Calculated properties

4H-SiC (space group #186), defect pair of a Mg-on-Si substitution and a P-on-Si substitution (Mg(Si)–P(Si)), 4H polytype, charge 0, spin 1/2, on the quasi-cubic site of Si and the quasi-cubic site of Si, about C1 symmetry, nucleus: Si with 4 C at 1.85 to 1.91 Å, 1.85 Å from the atom with the most spin | hybrid DFT (HSE06) (remark: the isotropic part lacks core polarization) | ²⁹Si A-tensor principal component of least magnitude 29.5 MHz | middle principal silicon-29 HFC value by magnitude 30.4 MHz | ²⁹Si principal hyperfine coupling constant of largest magnitude 32.0 MHz